MoSTe [P-3m1, #164], freestanding sheet, 5 ML by optB88-vdW (remark: doubtful) => IP 3.75 eV
CaCl2(110) surface [Fm-3m, #225], 11.7 Å thick by PBE => IP 6.17 eV